{"compound": "aqueous complexation reaction [Ru(H2O)6]³⁺ + C2H4NO2⁻ = [Ru(C2H4NO2)(H2O)4]²⁺ + 2 H2O", "system": "ligand, in any protonation state: acetohydroxamate", "method": "PBE0-D3(BJ)/SMD//B3LYP-D4 with no outer waters", "remark": "the same calculation in ωB97M-V/SMD missed its lab check; the method's mean absolute error on like measurements is 8.8 log units", "log10 of the binding constant at 25 °C": 34.0}
{"compound": "TlCu2Te2", "space_group": "I4/mmm, No. 139", "system": "r2SCAN structure", "method": "PBEsol + Boltzmann transport with a constant mean free path", "remark": "the same calculation in r2SCAN missed its lab check; the mean Hall coefficient's sign depends on the scattering that is assumed; so anisotropic that a polycrystal's value can lie far from the mean", "ordinary weak-field Hall coefficient at 295 K (negative if electron-like) (field along a) [×10⁻¹⁰ m³/C]": -0.083, "ordinary weak-field Hall coefficient at 295 K (negative if electron-like) (field along c) [×10⁻¹⁰ m³/C]": 5.06, "ordinary weak-field Hall coefficient at 295 K (negative if electron-like) (averaged over directions) [×10⁻¹⁰ m³/C]": 1.63}
{"compound": "the gas-phase dissociation Mo(O)H⁻ → MoO⁻ + H", "method": "ωB97M-V//ωB97X-D3(BJ)", "remark": "not checked against measurements; a ground state's spin is unsure", "dissociation energy at 0 K [eV]": 3.01}
{"compound": "ditantalum silicide", "space_group": "I4/mcm, No. 140", "system": "stoichiometric crystal", "method": "RPBE + transition-state theory with r2SCAN vibrations", "remark": "the same calculation in r2SCAN missed its lab check on diffusion in compounds; a lower path may exist", "Arrhenius activation energy at 300 °C of the net-transport (not tracer) diffusivity of Si (along c) [eV]": 3.71, "log10 of the net-transport (not tracer) diffusivity of Si in cm²/s at 100 °C (along c)": -50.5, "log10 of the net-transport (not tracer) diffusivity of Si in cm²/s at 300 °C (along c)": -33.0, "log10 of the net-transport (not tracer) diffusivity of Si in cm²/s at 400 °C (along c)": -28.1}
{"compound": "gas-phase ligand-exchange reaction AlH(CH3)2 + BCl3 → AlH(CH3)Cl + BCl2CH3", "method": "ωB97X-D3(BJ)", "activation entropy at 298 K and 1 bar (from separated reactants, singlet path) [J/(mol K)]": -176.8, "zero-point contribution to the activation enthalpy (from separated reactants, singlet path) [kJ/mol]": 6.2}
{"compound": "low-density amorphous structure of InGaZnO4 at 5.53 grams per cubic centimetre", "system": "O atom (bonded to 2 In, 1 Ga and 1 Zn at 1.85 to 2.32 Å), defect-free, quenched sample 5", "method": "HSE06 on r2SCAN geometries", "remark": "such values missed their lab check; a learned potential made the glass; the sign means little, as η is near 1", "quadrupole coupling C_Q of ¹⁷O [MHz]": 2.46}
{"compound": "NO adsorbed on amorphous Si3N4 with 4.3 NH2 and 4.3 NH per nm²", "system": "coverage 0.86 per nm², intact", "method": "HSE06-D3//r2SCAN+rVV10", "remark": "not checked against measurements; one small patch, and a learned potential made the glass; the surface is metastable, as it has a lower form", "adsorption energy (negative if bound) [eV]": -0.25}
{"compound": "ThCr2Si2-type ScCo2Si2", "system": "r2SCAN structure", "method": "hybrid DFT (HSE06)", "mean Fermi velocity [×10⁵ m/s]": 7.43}